First-principles data

crystal, space group, system, functional, remark, result
TiNbCN, R3m, "(11-20) facet, d_slab = 9.3 Å", GGA-PBE, doubtful, density of states within about 0.2 eV of the Fermi energy 0.338 states/eV per atom
rock salt hafnium nitride, Fm-3m, -, GGA-PBE, -, density of states within about 0.2 eV of the Fermi energy 0.314 states/eV per atom; mean Fermi velocity ⟨vF⟩ 10.65 10⁵ m/s
ordered Hf0.5Ti0.5C, Pmmn, "(010) facet, d_slab = 6.8 Å", GGA-PBE, -, density of states within about 0.2 eV of the Fermi energy 0.177 states/eV per atom
manganese antimonide, -, "slab model of the (11-20) surface, ~8 Å thick", GGA-PBEsol, -, density of states within about 0.2 eV of the Fermi energy 0.658 states/eV per atom; degree of spin polarisation around EF -8.68 %; maximum site-projected spin moment 3.357 μ_B
CoPdGe2, P21, "(001) surface, 9.7 Å film", LDA, -, density of states within about 0.2 eV of the Fermi energy 0.479 states/eV per atom
ordered Sn0.25Ge0.75, R3m, -, GGA-PBEsol, -, density of states within about 0.2 eV of the Fermi energy 0.066 states/eV per atom
L11 NiCu, R-3m, -, GGA-PBEsol, doubtful, density of states within about 0.2 eV of the Fermi energy 0.845 states/eV per atom
TaWMo2, Fm-3m, "(110) facet, d_slab = 6.7 Å", r²SCAN+SOC, -, density of states within about 0.2 eV of the Fermi energy 0.941 states/eV per atom
PbSiGe2, R3m, -, GGA-PBE, -, density of states within about 0.2 eV of the Fermi energy 0.136 states/eV per atom
δ-Pd2Al3, P-3m1, "(0001) surface, 20.9 Å film", GGA-PBEsol, -, density of states within about 0.2 eV of the Fermi energy 0.237 states/eV per atom
Hf2VSe6, C2/m, "atomically thin sheet, 2-layer stack", PBE+D3(BJ), -, density of states within about 0.2 eV of the Fermi energy 0.468 states/eV per atom; degree of spin polarisation around EF 79.92 %; maximum site-projected spin moment 1.214 μ_B
dibarium nitride, R-3m, "(11-20) facet, d_slab = 7.8 Å", GGA-PBEsol, -, density of states within about 0.2 eV of the Fermi energy 0.395 states/eV per atom